We ran r2SCAN + T-matrix and Boltzmann transport on a Fe interstitial defect (Fe_i) in 4H-carborundum (4H, q = -2, n_def = 1×10²⁰ cm⁻³, without phonon-carrier scattering, isotropic average) (remark: this method missed its lab check on dopants that give free carriers; the defect's scattering is probably a little low) and found that its lattice thermal conductivity (T = 300 K, boundary mean free path Λ_b = 20 nm) is 24.1 W/(m·K), its lattice thermal conductivity (T = 300 K, boundary mean free path Λ_b = 100 nm) is 50.0 W/(m·K) and its lattice thermal conductivity (T = 300 K, boundary mean free path Λ_b = 1000 nm) is 91.7 W/(m·K).